With DFT-HSE06, we obtain for P at the Ti position (P_Ti) in amorphous O66.67Ti33.33 (remark: this method failed its lab check; a learned potential made the glass; the carrier often lies away from the defect) a standard deviation of the (0/-1) trap level above E_V among sites of 0.18 eV and a standard deviation of the (+1/-1) trap level above E_V among sites of 0.11 eV.
With DFT-HSE06, we obtain for C at the N position (C_N) in amorphous N57.14Si42.86 (remark: this method failed its lab check in oxides; a learned potential made the glass) a standard deviation of the (+2/+1) trap level above E_V among sites of 0.55 eV.
With DFT-HSE06, we obtain for Cl at the N position (Cl_N) in amorphous O45.45Si36.36N18.18 (remark: this method failed its lab check in oxides; a learned potential made the glass; HSE06 spreads holes too much in silica; the carrier often lies away from the defect) a standard deviation of the (+2/+1) trap level above E_V among sites of 0.68 eV, a standard deviation of the (+1/0) trap level above E_V among sites of 0.64 eV and a standard deviation of the (+2/0) trap level above E_V among sites of 0.57 eV.